At the PBEsol level, a 2D form of ordered Zn0.5Hg0.5Br2 (+3.6% in-plane biaxial strain) (remark: doubtful) shows a me* of 0.38 m₀.

At the mBJ level, ScGe2TaO6 (Fm-3m, #225) shows a me* of 0.35 m₀.

According to PBE+D3(BJ), CuAlCl2Br2 (Cm, #8) (-1% strain applied along the [010] axis) has a me* of 0.39 m₀.

At the PBEsol level, wolframite-type magnesium wolframate (P2/c, #13) (+0.8% equibiaxial strain in (100)) shows a me* of 2.32 m₀.

At the PBE+U level, GeC2O6 (C222, #21) shows a me* of 0.88 m₀.

According to PBE, Ca2In2O5 (Pmm2, #25) has a me* of 0.28 m₀.

According to PBE, Pb2SnTiO6 (R3m, #160) has a me* of 0.94 m₀.

At the RPBE level, LuVS4 (I4_1/amd, #141) (-1% strain applied along the [110] axis) shows a me* of 0.53 m₀.

According to PBEsol, Zn7S4Se3 (R3m) (+0.8% biaxial strain in the (0001) plane) has a me* of 0.13 m₀.

According to PBE, ordered Ge0.5Si0.5O2 (C2, #5) (-0.8% equibiaxial strain in (001)) has a me* of 0.59 m₀.

At the LAK level, ScAlTa2O8 (Imm2, #44) shows a me* of 0.99 m₀.

At the PBE+U level, KScZr2O6 (Pmm2, #25) shows a me* of 0.89 m₀.

According to revPBE, Cd2BiTaO6 (R-3) has a me* of 0.45 m₀.

According to WC, ScAl3O6 (Cm) (+3.6% biaxial strain in the (100) plane) has a me* of 0.79 m₀.

According to LDA, In5ScN6 (P31m, #157) has a me* of 0.14 m₀.

According to PBEsol, cubic double perovskite Ba2BiTaO6 (+0.75% strain applied along the [001] axis) has a me* of 0.66 m₀.

At the PBEsol level, Be2ZnF6 (C222) (+2.4% biaxial strain in the (001) plane) shows a me* of 0.79 m₀.

According to MS2, Sc2InN3 (P-3m1, #164) has a me* of 0.52 m₀.

At the PBE level, ordered MgS0.5Te0.5 (R3m, #160) shows a me* of 0.23 m₀.

According to PBE, BaPbTi2O6 (Pmm2, #25) (-0.8% equibiaxial strain in (010)) (remark: doubtful: it relaxed to a cell whose proportions differ from the given one's by over 8%) has a me* of 0.83 m₀.

According to r2SCAN, Pb3Sn2ZnSe6 (P4mm, #99) (remark: doubtful: the gap is so narrow that the bands may be inverted) has a me* of 0.19 m₀.

At the PBEsol level, YGaAl2N4 (P-42m, #111) (-1% strain applied along the [001] axis) shows a me* of 0.24 m₀.

At the LDA level, In2Ga3AlN6 (Cm) shows a me* of 0.13 m₀.

At the PBEsol level, CsLuC2O6 (C2/c, #15) (+2% [100] uniaxial strain, lateral dimensions fixed) shows a me* of 1.05 m₀.